DFT-PBEsol run on Ti4Au4Al3Tl in #215 finished: birefringence n_∥ − n_⊥ relative to the optic axis = 0.000
DFT-r2SCAN run on ordered In0.2Al0.8P0.4As0.6 (1 0 0) surface in #44, d_slab = 8.0 Å finished: CBM depth below vacuum = 4.11 eV
vdW-DF2 run on BaGa2Al4 (1 1 0) surface in #65, d_slab = 8.6 Å finished: vacuum work function = 3.75 eV
HSE06+D3(BJ) run on Hf3PtS8 in #10 finished: theoretical bandgap = 1.82 eV